Calculated properties

According to HSE06, intrinsic part, bands filled at 300 K, HfSi (Cmcm) has a spin-Hall conductivity (SHC) at the HSE06 level of -1024 ħ/e S/cm and a collinear spin Hall conductivity from HSE06 with spins parallel to the spin current of 163 ħ/e S/cm.
According to HSE06, intrinsic part, bands filled at 300 K, Cu2Bi4Te (R-3m) has a spin-Hall conductivity (SHC) at the HSE06 level of 482 ħ/e S/cm and a collinear spin Hall conductivity from HSE06 with spins parallel to the spin current of 127 ħ/e S/cm.
According to HSE06, intrinsic part, bands filled at 300 K, pilsenite (Bi4Te3) (R-3m) has a spin-Hall conductivity (SHC) at the HSE06 level of 510 ħ/e S/cm and a collinear spin Hall conductivity from HSE06 with spins parallel to the spin current of 235 ħ/e S/cm.
At the HSE06, intrinsic part, bands filled at 300 K level, Bi2SbAs (Fd-3m) shows a spin-Hall conductivity (SHC) at the HSE06 level of 1251 ħ/e S/cm and a collinear spin Hall conductivity from HSE06 with spins parallel to the spin current of 0 ħ/e S/cm.
At the HSE06, intrinsic part, bands filled at 300 K level, Sb4Te3 (R-3m) shows a spin-Hall conductivity (SHC) at the HSE06 level of 580 ħ/e S/cm and a collinear spin Hall conductivity from HSE06 with spins parallel to the spin current of 180 ħ/e S/cm.
According to HSE06, intrinsic part, bands filled at 300 K, CaTl2 (P63/mmc) has a spin-Hall conductivity (SHC) at the HSE06 level of 310 ħ/e S/cm and a collinear spin Hall conductivity from HSE06 with spins parallel to the spin current of 213 ħ/e S/cm.